Compound & System & Theory & Remark & Shift in the O K-edge absorption threshold with respect to the same atom without the defect [eV] & Defect-induced shift of the same atom's O K-edge absorption centroid [eV] \\
\hline
In-Ga-Zn oxide (amorphous, 3:1:2 metal atomic ratio) & O atom (neighbours In at 2.08 Å (which has 5 O), In at 2.11 Å (4 O), In at 2.15 Å (5 O); 2.4 Å from the defect) at an O vacancy (charge 0; the missing O was bonded to 4 In; nearest metals In at 1.7 Å, In at 2.1 Å, In at 2.2 Å, In at 2.4 Å and Ga at 3.4 Å) & LAK with a full core hole on r2SCAN geometries & such values missed their lab check; a learned potential made the glass; includes a lasting rearrangement of the glass & -1.42 & 0.00 \\
a-InGaO (In:Ga = 1:5) & O atom (neighbours Ga at 1.87 Å (which has 4 O), Ga at 1.89 Å (4 O), In at 2.11 Å (5 O); 2.23 Å from the defect) at an O vacancy (charge 0; the missing O was bonded to 3 Ga; nearest metals Ga at 1.5 Å, Ga at 1.6 Å, Ga at 2.3 Å, In at 3.1 Å and Ga at 3.4 Å) & LAK with a full core hole on r2SCAN geometries & such values missed their lab check; a learned potential made the glass & 0.10 & -0.16 \\